According to r²SCAN, the (10-1) surface plane of monoclinic Al1 O8 V2 Yb1 (#12) has a valence band maximum below the vacuum level of 8.00 eV.

According to GGA-PBEsol, the (110) surface plane of monoclinic Ir1 Pt7 Ru8 Sc15 Si1 (#8) has an E_surf of 2.10 J/m2.

According to r²SCAN, orthorhombic Hf6 Mn1 Ru5 (#71) has a cell volume per atom of 16.7 Å^3/atom.

According to r²SCAN, the (10-10) surface plane of hexagonal C3 Hf2 Nb1 (#186) has a work function of 3.41 eV.

According to r²SCAN+U, Mg6MnO8 (Fm-3m) has a G-modulus of 114 GPa and a tensile modulus of 274 GPa.

According to HSE, triclinic La4 O23 Te1 W6 (#1) has a formation energy of -2.56 eV/atom.

At the r²SCAN level, NaLa6Hf10Se6S20 (C2/m) shows an area fraction of the dominant facet family in the Wulff shape of 74 %, a flatness of the minimum-surface-energy crystal shape of 5.09, an equilibrium crystal shape (ECS) elongation of 1.12 and a nanoparticle formation energy (size 5 nm) of -1.923 eV/atom.

According to r²SCAN, monoclinic La9 O20 (#8) (remark: the magnetic order is undecided) has a total magnetic moment per atom of 0.03 μ_B/atom.

According to r²SCAN, a neutral S vacancy in NaY2PS2 (P-3m1) (S-rich) has an E_form of 4.53 eV.

At the r²SCAN level, monoclinic Ag3 In2 Mn1 (#6) shows a largest atomic magnetic moment of 4.25 μ_B, a magnetic polarization J of 0.00 T, a modulus of the electron spin polarization P(EF) of 0.00 % and a magnetic energy difference ΔE = E_other − EFM (lowest-energy other order) of -9 meV per magnetic atom.

According to r²SCAN+rVV10, tetragonal Cd3 Cs5 F11 (#123) has an incompressibility of 51 GPa.

According to HSE, Ni2Cu2Zn3Sn (R-3m) has a cell volume per atom of 13.3 Å^3/atom.